Computed values

r2SCAN+rVV10 gives a neutral P atom on N's site in clean Al-adatom-reconstructed AlN(0001)-2×2 (1.00 nm² surface cell) (remark: this method missed its lab check; includes a rearrangement of the surface) a segregation energy from the sixth atomic layer to the fourth atomic layer (negative if favourable) of -0.62 eV.